Computed values

Crystal  Case  Method  Remark  Energy per atom relative to the bulk metal [eV]  Binding energy per atom against free atoms (positive if bound) [eV]  Energy to split into adsorbed clusters of 2 and 2 atoms [eV]
a 4-atom Ta cluster on Si(111), with one CH3 on each top Si atom  lowest form found, unreacted with the surface  r2SCAN+rVV10  this method missed its lab check; rests on an intact structure that is metastable against reacting with the surface  4.09  4.22  6.95